Ga6N2P3As (No. 156) (+3% biaxial (0001) strain at constant perpendicular cell length) was studied in PBEsol (remark: without LO-TO splitting), where its highest Γ-point phonon frequency equals 581 cm⁻¹. Within PBEsol, CdHg4S4Se (R3m) is found to have a lowest optical-branch frequency at the BZ center (negative for an imaginary mode) of 19.10 cm⁻¹. Ba2FrF5 (No. 139) was studied in r²SCAN+SOC, where its CBM effective mass equals 0.46 m0. Within LDA, Sn2SiGeO8 (I-4m2) is found to have a CBM effective mass of 0.23 m0. Within AM05, YLa2MgN (No. 123) (remark: without LO-TO splitting) is found to have a highest Γ-point phonon frequency of 339 cm⁻¹. Ni2Pt7 (No. 162) was studied in HSE06, where its V/N equals 14.6 A^3/atom. HfAg3NaS4 (No. 215) (+1.12% [001]/[110] shear strain) was studied in r²SCAN (remark: without LO-TO splitting), where its highest Γ-point phonon frequency equals 368 cm⁻¹. Within HSE06, Cu2Al2SeTe3 (C2) is found to have a length of lattice vector a of 13.13 Å, a unit-cell edge length b of 5.969 Å, a c-axis length of 5.960 Å, a volumetric mass density of 5.103 g/cm^3, an average nearest-neighbor distance of 2.506 Å and a β (conventional cell) of 116.4 °. Within MACE-MPA-0 (machine-learned potential), CuAl2Ga3O8 (R3m) is found to have a K0 of 180 GPa. Within GW (G₀W₀@HSE06), thortveitite-type Cr2P2O7 (remark: not the ground state) is found to have a calculated VBM–CBM gap of 5.50 eV. Within r²SCAN+rVV10, 2H-WTe2 (uniaxially strained by -0.8% along [0001]) is found to have a lowest optical-branch frequency at the BZ center (negative for an imaginary mode) of 22.96 cm⁻¹. In2CuPdAu2 (No. 5) was studied in HSE06, where its N(E) within ~0.2 eV of EF equals 0.318 states/eV per atom. LiNa2SbSe4 (No. 82) was studied in r²SCAN, where its volumetric mass density equals 3.673 g/cm^3, its average nearest-neighbor distance equals 2.639 Å, its length of lattice vector a equals 7.144 Å, its c-axis length equals 8.692 Å and its average nearest-neighbor distance at the 4-coordinate Sb site equals 2.491 Å. ZnAuNiY (No. 160) (biaxially strained by +2.25% in the (0001) plane) was studied in r²SCAN+SOC, where its V/N equals 18.6 A^3/atom. Within optB86b-vdW, Pt4MoZr (No. 47) (remark: doubtful: it includes the strain energy of another functional's geometry) is found to have an enthalpy of formation of -0.67 eV/atom. Ag4Au4Se3S (Cm) was studied in r²SCAN, where its enthalpy of formation equals -0.10 eV/atom. Within AM05, CuRhAs (No. 216) is found to have a V/N of 15.0 A^3/atom. Within r²SCAN, Th2N2Se (No. 164) (uniaxial [1-100] strain of +2%, laterally clamped) (remark: without LO-TO splitting) is found to have a highest Γ-point phonon frequency of 494 cm⁻¹. BaSrHf2O6 (R3) was studied in HSE06, where its calculated VBM–CBM gap equals 6.05 eV. K2HgTe2 (I4/mmm) was studied in LDA, where its enthalpy of formation equals -0.64 eV/atom. Within HSE06, Ba2AlGa3O8 (P1) is found to have a harmonic average of the effective mass of holes over crystal directions of 1.784 m0, an arithmetic mean of the Voigt and Reuss shear moduli of 33.78 GPa, an isotropic Young's modulus in the Voigt–Reuss–Hill (VRH) scheme of 88.43 GPa, a maximum zone-centre phonon frequency ω_max of the modelled cell of 867.9 cm⁻¹, a ΔH_mix relative to BaAl2O4 (Ama2) and BaGa2O4 (Ama2) of 2.522 meV/atom and a ν_VRH of 0.309. Within PBEsol, B2Al4N3As3 (No. 156) (remark: without LO-TO splitting) is found to have a highest Γ-point phonon frequency of 1017 cm⁻¹. ordered PbGe3.5Si0.5 (No. 8) was studied in HSE06, where its V/N equals 25.7 A^3/atom. Within HSE06, MgYScNi2 (I-4m2) is found to have a calculated VBM–CBM gap of 0.00 eV. ZrSnCl6 (No. 148) (uniaxially strained by +1.6% along [0001]) was studied in r²SCAN, where its strain energy Es equals 0.505 meV/atom and its uniaxial tensile stress (negative in compression) equals 0.364 GPa. Within MACE-MPA-0 (machine-learned potential), NbHf3CN2 (No. 107) is found to have a K0 of 237 GPa. NiRh2Sc (No. 123) was studied in PET-OMat-S (machine-learned potential) (remark: without LO-TO splitting), where its highest Γ-point phonon frequency equals 255 cm⁻¹. Se (Cmcm) was studied in BEEF-vdW, where its calculated VBM–CBM gap equals 1.07 eV. As measured, Se (trigonal) has a band gap of 1.8 eV (300 K, direct). Within SevenNet-l3i5 (machine-learned potential), Sn6AuNi5 (No. 148) (biaxially strained by -2.25% in the (0001) plane) is found to have a V/N of 18.0 A^3/atom. Within HSE06+D3, PtSe2O8 (No. 12) is found to have a V/N of 15.0 A^3/atom. Within HSE06, CuAuCaGe2 (No. 119) is found to have a lowest optical-branch frequency at the BZ center (negative for an imaginary mode) of 41.19 cm⁻¹. Ti2TaSn (Ama2) was studied in HSE06, where its calculated VBM–CBM gap equals 0.00 eV.